Calculated properties

a free-standing (010) film of 6 cation layers cut from polar orthorhombic (Pca21) HfO2, polar axis c, 2×1 cell, bare, doped with 2 La for Hf and 1 O vacancy per 53 Å² cell, dopants in the second cation layer at the face with the higher vacuum level before doping
functional: r²SCAN+rVV10
remark: not checked against measurements
La solution energy with hexagonal La₂O₃ as reactant and monoclinic HfO₂ as product: -0.466 eV per La
vacuum-level offset relative to its undoped value (high-E_vac face minus low-E_vac face, labelled prior to doping): -0.46 eV

freestanding (101)-oriented tetragonal Hf₀.₅Zr₀.₅O₂ (P42/nmc) thin film with a thickness of 6 cation layers, indexed on a 3.6 × 3.6 × 5.2 Å cell, Hf and Zr in alternate planes, 1×2 cell, bare, doped with 2 La for Hf and 1 O vacancy per 90 Å² cell, dopants in the middle layers
functional: r²SCAN+rVV10
remark: not checked against measurements; the doped film is only metastable
La solution energy with hexagonal La₂O₃ as reactant and monoclinic HfO₂ as product: 0.185 eV per La